At the r2SCAN meta-GGA level, Ce2Ir12Ge7 in P-6 (remark: the magnetic order is undecided) shows a magnetization M of 0.03 μB/atom.

At the r2SCAN meta-GGA level, Sr3Ni4Zn4 in I-43m shows a magnetization M of 0.00 μB/atom.

At the r2SCAN meta-GGA level, ErTiSb in I4/mmm shows a B0 of 82 GPa.

At the HSE06 hybrid DFT level, Sr3Ga2O6 in P1 shows a calculated band-gap energy of 4.51 eV.

At the r2SCAN meta-GGA level, Heusler Pd2HfAl in Fm-3m shows a crystal density of 10.67 g/cm^3, an E_hull (compound itself excluded from the hull) of -2 meV atom⁻¹, an E_coh of 5.37 eV per atom and a D(EF) of 0.55 per eV per atom.

At the r2SCAN meta-GGA level, interstitial F in Mn3Sn2Ge in P6/mmm shows an interstitial fluorine binding energy of 2.83 eV, an effective volume of one added fluorine atom of 3.5 Å3 and a change in total magnetic moment of the cell on adding one F atom of 0.38 Bohr magnetons.

According to r2SCAN+rVV10, MgGa2SnN4 in Pmn21 has a calculated band-gap energy of 1.79 eV.

At the r2SCAN meta-GGA level, a native Si interstitial (Si_i) in ordered TiGe0.125Si0.875 in P-1 shows an interstitial silicon binding energy of -3.67 eV, an effective volume of one added silicon atom of 17.7 Å3 and a change in total magnetic moment of the cell on adding one Si atom of 0.00 Bohr magnetons.